Simulation summary

| Formula | Space group | Case | Theory | Remark | Result |
|---|---|---|---|---|---|
| Nb4VRu | Cmmm | - | r2SCAN | - | density of states within about 0.4 eV of the Fermi energy 0.828 states/eV per atom; mixing energy relative to Nb5Ru and V5Ru in the Cmmm structure 43.78 meV atom⁻¹ |
| FeNi3S4 | P-43m, cubic | neutral V_Fe, cell size N_atoms = 32 | PBEsol+DMFT | - | long-time d-shell moment in the paramagnet (maximum over sites) 0.816 Bohr magnetons; highest instantaneous on-site magnetic moment of the d electrons 1.983 Bohr magnetons |
| WSnS2Se2 | - | two-dimensional (2D) nanosheet | rev-vdW-DF2 | doubtful | work function 5.85 eV |
| β-MoSi2 | P6222 | Gd substituting for Mo, 1 in 9 | optPBE-vdW | - | energy of substitution 1.86 eV |
| ZrFe5Ga7 | Cm | neutral Zr-on-Fe antisite (next to 4 Fe and 6 Ga), 26-atom cell, from the pure elements | SevenNet-0 (machine-learned potential) | - | formation energy 0.24 eV |
| Cs2TlVSe4 (100) surface | I-42m, tetragonal | 12.7 Å thick | HSE06 | - | ionization potential (IP) 5.67 eV |
| Sr2Pd3AlSi4 | P-4m2, tetragonal | neutral Al_i, 30-atom simulation cell, with respect to the elemental phases | r2SCAN+SOC | doubtful: it includes the strain energy of another functional's geometry | formation energy 1.57 eV |
| Sc3AlO6 | C2/m, monoclinic | Y_Sc (5-fold site), site fraction 1/12 | HSE06 | - | lattice constant a 9.177 Å; lattice constant b 5.345 Å; unit cell dimension c 5.125 Å; doped-site bond distance d_avg, averaged over the 5 nearest neighbours 2.277 Å; change in average atomic volume 0.901 % |
| Sc2MoSi2 (100) surface | P4/mbm, tetragonal | 6.7 Å thick | r2SCAN | - | avg. NN distance rNN 2.565 Å; film thickness t from the outermost nuclear positions 5.433 Å; closest atom–atom distance 2.412 Å |
| Cd4HgSe2Te3 (010) surface | R3m, rhombohedral | 9.0 Å thick | HSE06 | - | calculated band gap 1.92 eV |
| SnGe5 (100) surface | Cmc2_1, orthorhombic | 12.3-Å-thick slab passivated with hydrogen | LDA | - | calculated band gap 0.73 eV |
| Y9In3O2 | P-3m1, trigonal | Cd_In (site 1 of 2), site fraction 1/6 | MS1 | doubtful: it includes the strain energy of another functional's geometry | energy of substitution 0.51 eV |
| Y2Mo2O7 | I41/amd | C substituting for O (next to 4 Y), 1 in 28 | PBEsol | - | largest atomic spin magnetic moment 1.134 Bohr magnetons |
| MnP-type IrSi | Pnma | (010) surface, 6.5 Å film | r2SCAN | - | density of states within about 0.2 eV of the Fermi energy 0.434 states/eV per atom |
| CaY2Pd | P4/mmm, tetragonal | neutral V_Pd, cell size N_atoms = 32 | r2SCAN | - | mean outward relaxation of the nearest neighbours around the defect 0.007 Å; largest displacement of a host atom 0.050 Å |
| Cu2ZnIn2SeS4 | Cm | - | MACE-MPA-0 (machine-learned potential) | - | atomic volume 22.3 Å³/atom |